DFT results

Crystal  Space group  Case  Method  Result
CrTiC2  R-3m, #166  -  PET-OMAD-S (machine-learned potential)  V/N 8.9 Å³/atom
wurtzite GaN  P63mc  +3% biaxial strain in the (0001) plane  PET-OMAD-S (machine-learned potential)  total energy per atom referenced to zero strain 24.46 meV per atom; mean in-plane normal stress in the tension-positive convention 10.85 GPa